Calculated properties

According to learned potential, on a structure that it relaxed and DFT didn't, a tetragonal HfGeTe(001) slab (space group P4/nmm, tetragonal) has an adsorption energy of atomic hydrogen with the structure optimized and evaluated by a machine-learning potential of 0.81 eV, a MLIP adsorption energy of OH (MLIP-relaxed structure) of 0.88 eV and a hydrogen adsorption energy minus OH adsorption energy, relaxed and evaluated with a machine-learning interatomic potential of -0.08 eV.

According to DFT-r2SCAN, hexagonal HoAl2 (space group P6/mmm, hexagonal) has a formation energy of -0.5 eV atom⁻¹.

According to r²SCAN, a crystal of AlSb with magnesium doping of 10^17.6 per cm³, thermally annealed at 450 °C following 540 °C growth at anion share 0.3 under hydrogen at 10^−1 bar (remark: an upper limit) has a log10(compensating charge concentration [cm^-3]) of 12.

At the vdW-DF3-opt2 level, orthorhombic SrSeF (space group Cmce, orthorhombic) shows a ρ_calc of 4.76 g cm⁻³ and an E_compound − E_competing phases of 34 meV per atom.

According to r²SCAN+U, tetragonal Sr2CoFeO6 (space group P4/mmm, tetragonal) has a ρ_calc of 5.65 g cm⁻³, an E_compound − E_competing phases of 47 meV per atom and a DOS at the Fermi level of 0.14 per eV per atom.

At the r²SCAN+rVV10 level, tetragonal Ta2NbBi (space group P4/mmm, tetragonal) shows a DOS at the Fermi level of 0.95 per eV per atom.

According to r²SCAN, MoSe2 (dopant: Nb, doping density: 10^20.3/cm³, growth: 700 °C at anion share 0.85) (remark: an upper limit) has a log10(compensating charge concentration [cm^-3]) of 12.

At the DFT-r2SCAN level, V2Au6AlC (space group Pm) (no spin) shows a ρ_calc of 14.37 g cm⁻³, a cohesion energy of 4.37 eV atom⁻¹ and a DOS at the Fermi level of 0.414 per eV per atom.